Compound  Symmetry  Case  Theory  N(E) within ~0.4 eV of E_F [states/eV per atom]
A7 elemental antimony  -  In substitutional, 1 in 32  DFT (PBEsol)  0.247
ordered Hf0.5Zr0.5TaNbVC4  R3m, no. 160  -  r2SCAN meta-GGA  0.355